[transition-state theory on HSE06-D3(BJ)//r²SCAN+rVV10] α-cristobalite SiO2(101) with 4.9 single silanols per nm², reaction O-Si(NCO)3* + NH3 → O-Si(NCO)2(NH2)* + HNCO (co-reactant's ligand exchange; following O-H* + Si(NCO)4 → O-Si(NCO)3* + HNCO; the grafted Si is bonded to one O of the surface), 1.63 nm² cell (remark: r2SCAN+rVV10 missed its lab check on barriers; other bonds change too; the reference surface relaxed to a lower form): log10 reaction rate (s⁻¹ per free site, from the gas, 1 Torr, 100 °C) = -4.1, log10 reaction rate (s⁻¹ per free site, from the gas, 1 Torr, 200 °C) = -2.9, log10 reaction rate (s⁻¹ per free site, from the gas, 1 Torr, 300 °C) = -2.1, log10 reaction rate (s⁻¹ per free site, from the gas, 1 Torr, 400 °C) = -1.5, log_10 k(100 °C) for barrier crossing by the adsorbed reactant (k in s⁻¹) = -0.7, log_10 k(200 °C) for barrier crossing by the adsorbed reactant (k in s⁻¹) = 2.3